Simulation summary

We ran PBEsol on HSE06 geometries on a vanadium-for-silicon substitution adjacent to fluorine at an interstitial site in 4H-SiC (P63mc) (4H polytype, charge +1, spin 1/2, on the quasi-cubic site of Si, about C1 symmetry, nucleus: Si with 4 C at 1.87 to 1.89 Å, 3.22 Å from the atom with the most spin) (remark: the isotropic part lacks core polarization) and found that its isotropic ²⁹Si hyperfine coupling a is -7.72 MHz and its axial ²⁹Si hyperfine coupling b (A∥ = a + 2b) is -0.37 MHz.